First-principles data

a learned potential, on a structure that the potential relaxed and DFT didn't gives BiAlTe3 (space group Pnma) a MLIP-relaxed volume (no DFT relaxation) of 32.95 Å^3/atom, a ΔEf with both energy and relaxation from an ML potential instead of DFT of -0.319 eV per atom and a MLIP energy above competing phases (MLIP-relaxed structure, no DFT relaxation) of 62 meV per atom.

r2SCAN meta-GGA gives GaLiSi2As4 (space group I-4, tetragonal) a calculated density of 4.17 g/cm³, a ΔE vs. competing phases of 16 meV per atom and a cohesive energy (E_coh) of 3.48 eV per atom.

r²SCAN+rVV10 gives SnCuPt3Ge3 (space group Pm, monoclinic) a bulk modulus K of 124 GPa.

r²SCAN+U gives Fe4BaO7 (space group Pmmn, orthorhombic) a shear modulus μ of 37 GPa and a modulus of elasticity of 101 GPa.